Calculated properties

We ran HSE06 ΔSCF on r2SCAN geometries on a complex of substitutional N on the O site and substitutional Mg on the Al site in corundum (Al2O3) (charge +2, atom: N with 2 O at 1.49 to 1.50 Å, 2 Al at 2.09 to 2.20 Å and 1 Mg at 2.13 Å, part of the defect) (remark: such values missed their lab check) and found that its N 1s core-level binding energy shift relative to substitutional N on the O site in charge state -1 is 8.37 eV.
We ran ωB97M-V//r2SCAN+rVV10 on the reaction Ca* + NbF5(g) → [1 Nb in Ca's place, with 3 F adsorbed]* + CaF2(g) at a top Ca atom (originally bonded to 5 O) on bare CaO(100) surface (periodic surface cell, 1.37 nm² in area) (remark: not checked against measurements) and found that its reaction energy of the conversion is -1.74 eV.
When the recoil ejection of MoBr from the surface of clean Mo(110) + 4.8 Br/nm² (whole MoBr group kicked away from the surface along its normal, ligands shared with neighbours included, 10 Mo-Mo and 2 Br-Mo surface bonds, Mo 2.13 Å below the topmost atom, 0.84 nm² slab cell at 0 K, single trajectory, 9.63 eV recoil) is calculated with r2SCAN molecular dynamics, the sphere-integrated magnetic moment on the MoBr fragment after 171.67 fs is 3.96 μ_B, the sphere-integrated magnetic moment on the MoBr fragment after 231.67 fs is 4.06 μ_B and the sphere-integrated magnetic moment on the MoBr fragment after 327.67 fs is 4.08 μ_B.
We ran HSE06 on r2SCAN geometries on an O atom (bonded to 1 In and 2 Ga at 1.90 to 2.26 Å) in amorphous InGaO_x (In/Ga = 1/5) (sample 4, generated by quenching, no defect introduced) (remark: such values missed their lab check; a learned potential made the glass) and found that its ¹⁷O C_Q is 1.92 MHz.
We ran r2SCAN on a regular Si-Si bond with an added H atom near the SiO2/Si0.75Ge0.25(001) interface, Si0.75Ge0.25 strained to Si (in the Si0.75Ge0.25, 1.6 Å away from interface 1) (remark: one site in one model; its depth differs with its charge; the same calculation in HSE06 missed its lab check) and found that its thermodynamic charge transition level ε(+1/-1) referenced to the Si0.75Ge0.25 valence band maximum is 0.35 eV.
We ran RPBE//r2SCAN+rVV10 on the reaction AsH3(g) → AsH2* + H* (dissociative adsorption; AsH2 goes to the Al atom and H to the N atom) at two bonded surface atoms (bare Al and bare N) on bare AlN (11-20) surface (simulation box cross-sectional area: 1.07 nm2) (remark: not checked against measurements) and found that its pre-reaction adsorption energy (negative = energetically favorable) is -0.29 eV and its reaction energy relative to the separated reactants is -0.85 eV.
When an Al atom (in C4H10AlO; bonded to O and C, and to 2 W of the surface) of the adsorbed product of the step AlMe2(OiPr) → AlMe(OiPr)* + Me* on clean W(110) surface (areal coverage of 0.88 per square nanometer) is calculated with RPBE ΔSCF on r2SCAN+rVV10 geometries (remark: not checked against measurements; the product may have lower forms), the core-level Al 2p3/2 binding-energy shift (relative to Al bonded to O and 2 C in gaseous AlMe2(OiPr), after adding the adsorbate-free surface's work function) is -1.93 eV.
When an added Al atom in a-GeSe (charge state +1, averaged over cells) is calculated with HSE06 on r2SCAN geometries (remark: not checked against measurements; a learned potential made the glass; a lower path may be missing), the diffusion barrier for 10 Å of travel starting at the global-minimum site is 1.86 eV.
When InAs (indium arsenide) (F-43m, cubic) (stretched along [100] with all other stress components relaxed to a constant 4 GPa hydrostatic pressure, stress and strain in excess of their hydrostatic values) is calculated with HSE06 on r2SCAN geometries (remark: not checked against measurements; in r2SCAN an instability sets in before the peak), the tensile σ_ideal (estimated at r2SCAN ε_peak) is 18.2 GPa.
We ran r2SCAN ΔSCF on an In atom (with a share of the trapped electrons; neighbours O at 2.11, 2.18 and 2.25 Å; nearest metal In at 2.89 Å; 4.06 Å from the defect) at interstitial H (charge -1; as a hydroxyl; nearest metals Zn at 2.4 Å, In at 2.5 Å, Zn at 2.7 Å, In at 2.9 Å and In at 3.0 Å) in amorphous InGaZnO_x (In/Ga/Zn molar ratio 2/1/2) (remark: not checked against measurements; a learned potential made the glass; it may ionize in a larger cell; metals trap two of the electrons, and in HSE06 such forms are almost never as stable as charge +1; without the cell's charged background, about 0.2 eV higher per unit of positive charge) and found that its In 3d BE shift vs. mean In BE of the defect-free film is -0.49 eV.
We ran PBEsol on HSE06 geometries on an O vacancy (charge 0; 3.4 Å into the amorphous SiO2 from the interface; nearest its centre are Si at 1.4 Å, Si at 1.4 Å and O at 2.4 Å) in a stack of SiO2-on-silicon system with (110) substrate orientation (remark: atoms' shifts narrowly missed their lab check; one small model of the interface) and found that its defect-induced Si 2p core-level binding energy shift (initial-state approximation, mean of 2 atoms at 1.4 Å from the defect centre) is -0.11 eV, its initial-state ΔBE(O 1s) due to the defect (single atom, lower ΔBE of 2 site types 2.4 Å from defect center) is 0.00 eV, its initial-state O 1s BE shift due to the defect for the atom with the higher of 2 distinct values 2.4 Å from its center is 0.10 eV, its change in initial-state O 1s binding energy caused by the defect at one atom 2.5 Å from its centre is 0.08 eV, its defect-induced O 1s core-level binding energy shift (initial-state approximation, mean of 3 atoms at 2.6 Å from the defect centre) is -0.02 eV and its change in initial-state Si 2p binding energy caused by the defect at one atom 3.2 Å from its centre is -0.04 eV.
We ran ωB97X-D3(BJ) on the transition state of the gas-phase reaction Hf(N(CH3)2)3Cp + cyclo[CH2SiH2CH2SiH2] → Hf(CH2SiH2CH2SiH2(cyclo[CHCHCHCHCH]))(N(CH3)2)3 (singlet path; second reactant: a molecular model of a carbosilane ring of two Si; surface modeled: a low-k organosilicate) (remark: another of the model's groups binds in the highest saddle, which may lie too low) and found that its imaginary frequency ν‡ (absolute value) is 131 1/cm, its r(Hf–Si) for the extra bond linking the two reactants is 2.92 Å, its bond order (Mayer) of the additional Hf···Si bonding interaction between the reactants is 0.24, its r(Hf–H) for the extra bond linking the two reactants is 2.25 Å, its bond order (Mayer) of the additional Hf···H bonding interaction between the reactants is 0.19 and its r(C–Si) for the extra bond linking the two reactants is 2.66 Å.
We ran r2SCAN on a complex of substitutional Sn on the Ga site and substitutional Cd on the Ga site in GaN (gallium nitride) (charge 0, atom: N with 2 Ga at 1.91 Å, 1 Sn at 2.01 Å and 1 Cd at 2.21 Å, 2.0 Å from the defect) and found that its ground-state Bader charge of N is -1.58 e and its Δq_Bader(N) relative to the pristine bulk is 0.03 e.
We ran r2SCAN on PBEsol geometries on magnesium atoms randomly occupying ruthenium lattice sites in Ru (P6_3/mmc, hexagonal) (12.0 for every 100 atomic sites of the perfect crystal) and found that its density of states at the Fermi level is 0.83 states/(eV atom).
We ran HSE06 on the oxygen vacancy with an added nitrogen atom near the interface of orthorhombic Hf0.5Zr0.5O2(100) deposited on amorphous Al2O3 (d_int = 0.0 Å (in a-Al2O3, from interface #1)) (remark: one site in one model; a lower structure may be missing; not checked against measurements) and found that its N binding energy at fixed charge state q = +2 (free-atom reference, positive = bound) is 1.73 eV and its binding energy (positive if bound) relative to a free N atom (Fermi level at mid-gap of orthorhombic Hf0.5Zr0.5O2) is 3.36 eV.
We ran r2SCAN on substitutional C on the O site in ZnO (zinc oxide) (spin state with total moment 3 μB for defect charge +1 and 2 μB for defect charge 0) (remark: one charge is never the lowest (negative U); this method missed its lab check) and found that its (+/0) level relative to the valence band maximum is 0.50 eV and its (+/0) level's depth below the conduction band minimum is 0.76 eV.
We ran transition-state theory on rev-vdW-DF2//r2SCAN+rVV10 on the ligand transfer F* + HfCl4 → Cl* + HfFCl3, which hands Cl to a top La atom (originally bonded to 9 F) on (0001) LaF3 surface (periodic surface cell, 1.33 nm² in area) (remark: r2SCAN+rVV10 missed its lab check on barriers; a higher saddle may lie on the way; a lower path may exist; the products lie above the transition state) and found that its log10 of the kinetic constant in s⁻¹ for the adsorbed molecule passing over the barrier at 150 °C is 7.1, its log10 of the kinetic constant in s⁻¹ for the adsorbed molecule passing over the barrier at 250 °C is 8.2 and its log10 of the kinetic constant in s⁻¹ for the adsorbed molecule passing over the barrier at 350 °C is 8.9.
When the clean TiC(100) surface with an adsorbed Nb_4 cluster (lowest-energy 3D or upright configuration) is calculated with r2SCAN+rVV10 (remark: the heaped form may be barely stable, or a saddle), the minimum Nb–Nb distance within the cluster is 2.37 Å, the min. distance to a surface carbon atom is 2.06 Å, the sum of the Bader charges of the cluster atoms is 1.82 e, the Hirshfeld-partitioned net spin moment on the supported cluster is 0.9 μ_B and the adhesion energy of the cluster to the support, without cluster relaxation energy (positive = attractive) is 8.55 eV.
When an O atom (bonded to 1 Ga and 2 Zn; 3.07 Å from the defect) at interstitial H (charge -1; as H on metal; nearest metals Ga at 1.6 Å, Zn at 2.9 Å, Zn at 3.1 Å, Ga at 3.2 Å and Zn at 3.4 Å) in amorphous GaZnO_x (Ga/Zn = 1/2) is calculated with HSE06 on r2SCAN geometries (remark: such values missed their lab check; a learned potential made the glass; usually not the lowest form at this charge), the ¹⁷O C_Q is 4.46 MHz.
When gaseous GaMe(hfac) (name: (hexafluoroacetylacetonato)(methyl)gallium) is calculated with G0W0@ωB97X-D3(BJ)//ωB97X-D3(BJ) (remark: not checked against measurements), the EB of occupied level 1 (numbered from the HOMO, degenerate levels grouped) is 7.3 eV, the EB of occupied level 2 (numbered from the HOMO, degenerate levels grouped) is 10.1 eV, the EB of occupied level 3 (numbered from the HOMO, degenerate levels grouped) is 10.7 eV, the EB of occupied level 4 (numbered from the HOMO, degenerate levels grouped) is 11.7 eV, the EB of occupied level 5 (numbered from the HOMO, degenerate levels grouped) is 12.7 eV and the EB of occupied level 6 (numbered from the HOMO, degenerate levels grouped) is 13.2 eV.
When a complex of the Sn vacancy and substitutional Ta on the Sn site in rutile SnO2 (P4_2/mnm, tetragonal) (charge -2, spin 1/2, about C1 symmetry, nucleus: Sn with 6 O at 2.06 to 2.08 Å, 3.57 Å from the atom with the most spin) is calculated with PBEsol on HSE06 geometries (remark: the isotropic part lacks core polarization), the Fermi contact term of the ¹¹⁹Sn hyperfine interaction is 37.1 MHz and the ¹¹⁹Sn dipolar hyperfine coupling T (A∥ = a_iso + 2T) is -0.88 MHz.
We ran ωB97M-V/SMD//B3LYP-D4 on the aqueous cleavage of the Zn-O bond of Zn(OH)(H2O)2-OZn(OH)(H2O)2 (a cluster model of an oxide of In, Ga, Zn or Sn, such as IGZO or ITO) by H2PO4⁻ (3 further explicit waters, etchant at 1 mol/L, a path on which the metal first binds the new group) (remark: this method missed its lab check; the change with temperature is unreliable; the metal has fewer neighbors than in many solids, so may react far more easily than its film; the metal may hold too few waters; ωB97M-V's barriers on metals are below measured ones; forms with a further bridge, which can be much lower, were left out) and found that its overall free-energy barrier ΔG‡ (80 °C, largest climb from the reactants or any earlier minimum) is 22.2 kJ mol⁻¹, its lg(k/s⁻¹) per bond from Eyring theory at 80 °C and c(etchant) = 1 mol/L is 9.6, its overall free-energy barrier ΔG‡ (160 °C, largest climb from the reactants or any earlier minimum) is 23.0 kJ mol⁻¹ and its lg(k/s⁻¹) per bond from Eyring theory at 160 °C and c(etchant) = 1 mol/L is 10.2.
When the reaction SiH3* + H* → SiH4(g) (recombinative desorption) at two neighbouring top atoms (In-SiH3 and In-H) on InN(0001) with H background coverage around the reaction site (θ(H) = 3/4, in-plane cell area 1.30 nm²) is calculated with rev-vdW-DF2//r2SCAN+rVV10 (remark: not checked against measurements), the reaction energy including product desorption is 0.83 eV.
When P21/c Hf0.5Zr0.5O2 co-doped with 6.25% Al and 3.12% Ti on the cation sublattice, charge-compensated by vacancies on 1.56% of O sites (stress-free, Zr15Hf14Al2TiO63 SQS supercell, one configuration) is calculated with HSE06 (remark: not checked against measurements), the ε∞ (mean) is 4.33.
When the third transition state in the aqueous cleavage of the Ge-Si bond of Ge(SiH3)(OH)2-SiH3 (a cluster model of SiGe) by OH⁻ (no further explicit waters, etchant at 1 mol/L, associative path; at this point: H transfer) is calculated with ωB97M-V/SMD//B3LYP-D4, the IAO-derived charge of the germanium center is 1.30 e and the IAO charge on the leaving Si is 0.02 e.
We ran rev-vdW-DF2 on the reaction Pt(CH3)3(Cp)* + H* → Pt(CH3)2(Cp)* + CH4* on Si-terminated PtSi(011) (axes b < a < c) precovered with 2.5 H per nm² (1.58 nm² cell) and found that its Pt-C bond length in the transition state (breaking bond) is 2.49 Å, its TS C···H distance (bond formation) is 1.60 Å, its transition-state imaginary-mode wavenumber with immobile slab atoms, sign dropped is 901 1/cm, its Bader charge on the adsorbate in the transition state (net) is -0.58 e and its ZPE correction to Ea,fwd is -0.08 eV.
When BAs (F-43m) (in tension along [221], other stresses relaxed) is calculated with r2SCAN, the relative change in volume ΔV/V0 under 15% tensile strain is 12.3 %, the relative change in volume ΔV/V0 under 17.5% tensile strain is 14.6 % and the relative change in volume ΔV/V0 under 20% tensile strain is 16.9 %.
We ran DD-PBE0 on HSE06 geometries on F on O's site next to La on Hf's site in HfSiO4 (I41/amd) (charge -1, spin 1/2, about Cs symmetry, nucleus: Si with 3 O at 1.64 to 1.65 Å and 1 F at 1.85 Å, with the most spin) (remark: this charge is never the stable one; the isotropic part lacks core polarization) and found that its isotropic hyperfine constant a(²⁹Si) is -623 MHz and its axial spin-dipolar term b of the ²⁹Si A-tensor (A∥ = a_iso + 2b) is -39.4 MHz.
We ran r2SCAN on Mg on Al's site in InAl3As4 (P-43m) (an ordered alloy) and found that its number of unpaired electrons per defect of charge 0 is 1, its number of unpaired electrons per defect of charge -1 is 0.0 and its local magnetic moment on the Mg atom in charge state 0, within its PAW sphere is 0.01 μ_B.
We ran PBEsol on the band of the O-H stretch of OH bonded to Si (one mode per cell) at the reacting site after the step O-H* + HfCp2Cl2 → O-Hf(C5H5)2Cl* + HCl on α-cristobalite SiO2(101) with 4.9 single silanols per nm² (1.6 nm² cell) (remark: not checked against measurements; the product may have lower forms) and found that its out-of-plane IR intensity per cell is 6.3 km/mol.
We ran PBEsol on r2SCAN+rVV10 geometries on a Pca2_1 Hf0.5Zr0.5O2 (010) slab in vacuum (6 cation layers) (polar axis c, Hf and Zr in alternate planes, 2×1 cell, bare, doped with 1 La for Hf and 1 interstitial H per 53 Å² cell, dopants in the outermost cation layer) (remark: not checked against measurements) and found that its solution energy with chemical potentials set by H2O, hexagonal La2O3 and monoclinic HfO2 is -1.996 eV per La and its change in vacuum-level offset upon doping (face nearer the dopants minus far face) is -1.68 eV.
We ran r2SCAN on a Ge dangling bond (backed by two Ge and one Si) with B in place of the Ge near the interface of SiO2 on relaxed Si0.25Ge0.75(001) (in the Si0.25Ge0.75, 0.5 Å away from interface 2) (remark: one site in one model; shallow levels aren't counted) and found that its charge state with minimum formation energy at the Si0.25Ge0.75 VBM is 0.00 e and its stable charge state at the CBM of Si0.25Ge0.75 is -1 e.